Relaxed structures from a DFT study of Ba on Hf's site next to interstitial Cu in HfO2 (P21/c)

They can include metastable forms, forms that only their symmetry keeps from distorting, and reference structures, such as a clean host or a free molecule. Many lattices were held, and may come from another functional. Learned potentials proposed many of the starting structures, and made any amorphous part.

A supercell with the defect (1 Ba, 1 Cu, 47 Hf and 96 O atoms, net moment 1 μB), relaxed in HSE06:
145
Lattice="-4.2489 10.3633 -5.2169 4.2489 10.3633 5.2169 11.0918 -5.1816 -5.2374" pbc="T T T"
Hf 7.482 5.435 -8.775
O 6.041 6.584 -7.88
O 6.615 3.853 -7.71
O 6.639 9.045 -7.732
O 8.496 0.875 -7.057
O 8.415 11.217 -7.051
O 3.364 6.003 -7.041
O 8.363 6.077 -6.954
Hf 5.078 10.158 -6.751
Hf 5.034 4.944 -6.71
Hf 7.317 2.374 -6.334
Hf 2.245 7.532 -6.323
Hf 7.243 7.598 -6.261
O -1.323 8.826 -6.221
O 9.017 -1.746 -6.063
O 9.045 3.459 -6.109
O 3.993 8.581 -6.07
O 3.895 3.427 -6.016
O 8.991 8.634 -6.029
O 10.598 11.622 -5.458
O 5.749 1.253 -5.361
O 0.875 6.22 -5.438
O 10.839 6.453 -5.366
O 0.582 11.623 -5.359
O 10.811 -3.888 -5.309
O 10.824 1.269 -5.28
O 5.719 6.414 -5.3
O 1.299 9.205 -5.315
O 5.712 11.611 -5.329
Cu -1.705 10.418 -5.238
O 6.214 3.91 -5.117
O 6.217 9.126 -5.09
O 8.045 1.754 -4.456
O 2.961 6.919 -4.402
O 8.005 6.943 -4.372
O -2.219 12.088 -4.422
O 2.918 12.08 -4.428
O 7.989 12.121 -4.403
Hf 9.723 -2.354 -4.165
Hf 4.673 2.779 -4.154
Hf 9.778 2.818 -4.155
Hf 9.74 7.983 -4.155
Hf 9.75 13.13 -4.186
Hf 4.658 7.983 -4.12
Hf -0.438 13.214 -4.139
Hf 4.646 13.153 -4.143
Ba -0.502 7.78 -4.048
Hf 6.917 0.217 -3.775
Hf 11.948 0.227 -3.696
Hf 1.852 5.349 -3.679
Hf 6.87 5.387 -3.696
Hf 11.974 5.396 -3.717
Hf 11.926 10.52 -3.705
Hf 1.75 10.551 -3.706
Hf 6.862 10.584 -3.686
Hf 6.881 15.743 -3.714
O 8.626 -0.811 -3.473
O 8.6 4.33 -3.451
O 3.53 4.284 -3.411
O 3.483 9.5 -3.424
O 8.6 9.531 -3.448
O -1.767 9.8 -3.437
O 3.478 14.667 -3.435
O 8.614 14.686 -3.433
O 5.348 1.311 -2.769
O 10.407 6.505 -2.755
O 5.316 16.862 -2.777
O 10.381 1.358 -2.717
O 5.338 6.513 -2.715
O 0.184 11.741 -2.738
O 5.298 11.698 -2.712
O 10.398 11.688 -2.73
O 5.885 -1.401 -2.635
O 0.668 3.784 -2.515
O 5.811 3.814 -2.506
O 10.891 3.848 -2.503
O 5.78 9.027 -2.492
O 10.871 8.998 -2.529
O 0.669 14.235 -2.509
O 5.795 14.186 -2.504
O 0.427 6.272 -2.447
O 0.758 9.17 -2.336
O 7.591 0.834 -1.829
O 2.549 0.885 -1.763
O 7.6 6.006 -1.791
O 2.684 6.129 -1.818
O 12.712 6.053 -1.827
O 7.591 11.201 -1.784
O 2.531 11.279 -1.831
O 2.538 16.458 -1.789
Hf 4.453 -0.258 -1.686
Hf 9.321 10.146 -1.551
Hf 4.253 15.293 -1.551
Hf -0.883 4.974 -1.506
Hf 4.265 4.967 -1.516
Hf 9.328 4.957 -1.549
Hf -0.91 10.211 -1.526
Hf 4.213 10.154 -1.535
Hf -0.95 15.312 -1.537
Hf 1.28 2.437 -1.098
Hf 6.46 2.364 -1.086
Hf 11.526 2.379 -1.094
Hf 6.447 7.548 -1.092
Hf 11.541 7.552 -1.119
Hf 1.336 12.75 -1.099
Hf 6.417 12.716 -1.063
Hf 1.233 17.897 -1.14
Hf 1.366 7.552 -1.043
O 8.189 8.59 -0.869
O 8.171 3.426 -0.83
O 3.029 3.479 -0.803
O 13.228 3.471 -0.831
O 3.073 8.66 -0.777
O 3.05 13.829 -0.8
O 9.998 6.426 -0.156
O 4.907 6.431 -0.094
O 4.869 11.578 -0.087
O 10.487 9.118 0.039
O 0.233 3.933 0.1
O 5.367 3.922 0.116
O 10.444 3.923 0.104
O 5.389 9.094 0.12
O 5.371 14.181 0.14
O 0.22 14.287 0.092
O 0.176 19.533 0.103
O 0.219 9.115 0.154
O 1.596 17.295 0.733
O 2.08 6.893 0.812
O 7.199 6.909 0.799
O 12.263 6.927 0.796
O 2.051 12.095 0.801
O 7.186 12.067 0.831
Hf 8.937 7.953 1.015
Hf 3.793 8 1.079
Hf 3.786 13.161 1.088
Hf 6.029 5.411 1.531
Hf 6.022 10.545 1.521
O 7.806 9.521 1.714
O 2.577 4.295 1.792
O 2.593 9.494 1.808
O 2.647 14.744 1.774
O 4.445 6.513 2.48
O 4.462 11.675 2.522
O 4.876 9.043 2.696
Hf 3.321 10.158 3.692
